half-Heusler CoNbSb (F-43m)
functional: r²SCAN+rVV10
heat of formation: -0.21 eV atom⁻¹

Al5CoMn (Cmcm)
functional: r²SCAN
theoretical energy gap: 0.00 eV

Nb2HgO6 (Pbcn)
functional: HSE
theoretical smallest valence-to-conduction band separation at the same k-point: 4.31 eV

AlY (Pm-3m), elements: metals
functional: GGA-PBEsol
energy cost of the most favourable interchange of two atoms of different species: 1.96 eV

HgMgS2 (I-42d), (110) face
functional: r²SCAN+rVV10
ionization energy: 6.37 eV

Ti3GeO8 (C222)
functional: r²SCAN
r2SCAN-calculated ε_inf: 5.42

Cr5W4 (I4/mmm)
functional: DFT-LDA
mean atomic volume: 13.0 Å³ per atom

Ga2Sr3O6 (R-3)
functional: r²SCAN+rVV10
bulk elastic modulus: 101 GPa

Bi4O3(BO3)2 (P21/c)
functional: HSE
theoretical smallest valence-to-conduction band separation at the same k-point: 4.00 eV
lab value: band gap = 3.02 eV

Bi7CoGa16S32 (I4)
functional: r²SCAN
mean atomic volume: 24.4 Å³ per atom

SrNi4As2 (P42/mnm)
functional: r²SCAN
crystal density: 7.61 g/cm^3
energy above the convex hull of competing phases: 105 meV per atom
E_coh per atom: 4.17 eV atom⁻¹
density of states at the Fermi energy: 0.84 per eV per atom

MnCuCl3 (Pnma)
functional: r²SCAN+U+rVV10
shear elastic modulus: 11 GPa
E: 31 GPa

Al8Mn4Y (I4/mmm)
functional: r²SCAN
largest site-resolved magnetic moment: 2.74 μ_B
μ0M: 0.00 T
absolute value of the spin polarization at EF: 0.00 %
lowest energy among non-FM spin configurations, referenced to FM: -20 meV per magnetic atom

TaHfSi (I4/mmm), (001) face
functional: BEEF-vdW, on RPBE's structures
adsorption energy ΔE_H calculated with the BEEF-vdW functional: -0.35 eV

Li2CuAl2 (R-3m)
functional: r²SCAN
heat of formation: -0.25 eV atom⁻¹

Mn5Si3-type Y5Si3, isolated V solute atom
functional: r²SCAN
Si-site substitutional solution enthalpy of V: 1.15 eV
heat of solution of vanadium on the silicon sublattice at the solubility limit: 1.15 eV
ΔV per V-for-Si substitution: 6.5 Å^3
binding energy between a vacancy and substitutional vanadium on the silicon site: 0.05 eV

Zr5ScN6 (C2/m), isolated Be solute atom
functional: r²SCAN
ΔH_sol(Be): 0.11 eV
heat of solution of beryllium at its solubility limit: 1.45 eV
misfit volume of Be: -4.2 Å^3

ScSbS3 (P2_1/m), (001) face
functional: band alignment in G0W0 (on r²SCAN's bands)
G₀W₀ ionisation potential (IP): 6.33 eV
electron affinity from one-shot GW: 4.63 eV

SrNi2Ge2 (I4/mmm)
functional: r²SCAN
heat of formation: -0.52 eV atom⁻¹

MoLi2Br6 (R-3)
functional: r²SCAN+rVV10
mean atomic volume: 25.1 Å³ per atom

Pt3Ca2Si (R-3m), neutral vacant Pt site (VPt)
functional: r²SCANh
total magnetic moment change ΔM upon vacancy formation: 0.00 μ_B

ScCoNiSn (F-43m)
functional: r²SCAN
shear elastic modulus: 77 GPa
E: 195 GPa

Rb2US4 (I4/mmm)
functional: r²SCAN+rVV10
mean atomic volume: 31.0 Å³ per atom

InHg2AgS4 (I-42m)
functional: r²SCAN
theoretical smallest valence-to-conduction band separation at the same k-point: 0.25 eV